Simulation summary

We ran r2SCAN+rVV10 on the (100) surface of Bi2Se3 (space group P2_1/m) (Se termination above BiSe) and found that its surface energy σ is 0.23 J/m2. When the (001) surface of La2CrN4 (space group Pnma) (ending in La over 2 N) is calculated with r²SCAN, the surface energy σ is 0.93 J/m2. We ran r2SCAN+rVV10 on the (001) surface of SnTe2 (space group Pbca) (Te termination above Sn) and found that its surface energy σ is 0.20 J/m2. Experimentally, TiC (Fm-3m) has a mean surface energy of 1.19 J/m² (face). We ran r²SCAN on the (111) surface of rock-salt TiC (a half layer of C termination above Ti) and found that its surface energy σ is 4.51 J/m2.